DFT results

RPBE on rescaled r²SCAN geometries predicts that the Ta-O pair (Ta on Mo's site and interstitial O) in Mo in Im-3m (108-site supercell) (remark: not checked against measurements) has an Eb of the most stable configuration found (Eb > 0 for attraction) of 0.267 eV.
r2SCAN gives interstitial carbon paired with off-centre substitutional chlorine on the ruthenium site in Ru in P6_3/mmc (96-site supercell, C–Cl distance 4.78 Å, no shared host neighbors, C coordinated by 6 Ru and Cl by 3 Ru) (remark: not checked against measurements; may include binding to the vacancy beside Cl; the interaction reaches far, so further shells and periodic images may matter) an E_bind (> 0 attractive, < 0 repulsive) of 0.109 eV.
RPBE on rescaled r²SCAN geometries predicts that interstitial B paired with Mn substituting for Cu in Cu in Fm-3m, #225 (108-site supercell, pair separation 4.07 Å, 1 common host neighbor, B coordinated by 6 Cu) (remark: not checked against measurements; the lone B has another site of nearly the same energy) has an E_bind (> 0 attractive, < 0 repulsive) of 0.008 eV.